Compound & Space group & Theory & Result \\
\hline
MnCoZn2 & I4/mmm & r2SCAN & occupation n_3d per Mn atom 5.8; occupied Mn 3d band centre relative to E$_{F}$ -2.56 eV; occupation n_3d per Co atom 8.0; occupied Co 3d band centre relative to E$_{F}$ -2.04 eV; occupation n_3d per Zn atom 10; occupied Zn 3d band centre relative to E$_{F}$ -7.62 eV \\
Ni$_{13}$Yb$_{3}$B$_{2}$ & P6/mmm & r2SCAN & occupation n_5d per Yb atom 2.3; occupied Yb 5d band centre relative to E$_{F}$ -3.27 eV; occupation n_4f per Yb atom 13.5; occupied Yb 4f band centre relative to E$_{F}$ -0.67 eV; occupation n_3d per Ni atom 8.8; occupied Ni 3d band centre relative to E$_{F}$ -2.05 eV \\
GaLa$_{2}$SrN & P4/mmm & r2SCAN+rVV10 & occupation n_4p per Ga atom 2.6; occupied Ga 4p band centre relative to E$_{F}$ -0.74 eV; occupation n_2p per N atom 4.1; occupied N 2p band centre relative to E$_{F}$ -2.72 eV \\
Tl3La(BO3)4 & R32 & r2SCAN & occupation n_4f per La atom 0.2; normalized first moment of the occupied La 4f projected density of states about the VBM -2.37 eV; occupation n_2p per B atom 1.0; normalized first moment of the occupied B 2p projected density of states about the VBM -4.41 eV; occupation n_2p per O atom 4.9; normalized first moment of the occupied O 2p projected density of states about the VBM -2.90 eV \\
PuFeRbS$_{3}$ & P2$_{1}$/m & r2SCAN+rVV10 & occupation n_4p per Rb atom 6.0; occupied Rb 4p band centre relative to E$_{F}$ -11.50 eV; occupation n_3d per Fe atom 6.4; occupied Fe 3d band centre relative to E$_{F}$ -3.52 eV; occupation n_6d per Pu atom 2.1; occupation n_5f per Pu atom 5.3 \\
Ru5Ir & Cm & r2SCAN & occupation n_4d per Ru atom 7.1; occupied Ru 4d band centre relative to E$_{F}$ -3.35 eV; occupation n_5d per Ir atom 7.8; occupied Ir 5d band centre relative to E$_{F}$ -4.10 eV \\
Y6Pd2In & Immm & r2SCAN & occupation n_5p per In atom 2.6; occupied In 5p band centre relative to E$_{F}$ -1.78 eV \\
CdBiTlF$_{6}$ & P$\bar{3}$1c & r2SCAN & occupation n_6s per Tl atom 2.0; normalized first moment of the occupied Tl 6s projected density of states about the VBM -1.97 eV; occupation n_6p per Tl atom 0.3; normalized first moment of the occupied Tl 6p projected density of states about the VBM -3.01 eV; occupation n_6s per Bi atom 1.9; normalized first moment of the occupied Bi 6s projected density of states about the VBM -7.61 eV \\
Na$_{7}$Y$_{2}$P$_{7}$O$_{24}$ & P2/c & r2SCAN & occupation n_4d per Y atom 1.1; normalized first moment of the occupied Y 4d projected density of states about the VBM -3.31 eV; occupation n_3p per P atom 1.1; normalized first moment of the occupied P 3p projected density of states about the VBM -5.00 eV; occupation n_2p per O atom 5.0; normalized first moment of the occupied O 2p projected density of states about the VBM -2.58 eV \\
SnZrO$_{4}$ & I$\bar{4}$m2 & r2SCAN & occupation n_4d per Zr atom 1.7; normalized first moment of the occupied Zr 4d projected density of states about the VBM -2.65 eV; occupation n_5s per Sn atom 0.6; normalized first moment of the occupied Sn 5s projected density of states about the VBM -5.84 eV; occupation n_5p per Sn atom 0.9; normalized first moment of the occupied Sn 5p projected density of states about the VBM -3.31 eV \\
PuCd$_{2}$MgO$_{6}$ & R3 & r2SCAN+U & occupation n_4d per Cd atom 9.9; normalized first moment of the occupied Cd 4d projected density of states about the VBM -6.96 eV; occupation n_6d per Pu atom 1.7; normalized first moment of the occupied Pu 6d projected density of states about the VBM -3.84 eV; occupation n_5f per Pu atom 4.7; normalized first moment of the occupied Pu 5f projected density of states about the VBM -1.95 eV \\
scandium sesquiselenide & C2/m & r2SCAN & occupation n_3d per Sc atom 1.6; occupation n_4p per Se atom 4.7; normalized first moment of the occupied Se 4p projected density of states about the VBM -2.36 eV \\